{"formula": "α-cristobalite SiO2(101) surface with 4.9 single silanol groups per nm²", "case": "band of the O-H stretch of OH bonded to Si (one mode per cell) at the reacting site after the step O-H* + SiMe3(OMe) → O-SiMe2(OMe)* + CH4, 1.6 nm² supercell", "xc": "r2SCAN+rVV10", "remark": "the product may have lower forms", "average interatomic distance in the bonds that stretch [Å]": 0.963, "interatomic force constant along the bond axis, from the Cartesian Hessian [eV/Å²]": 49.4}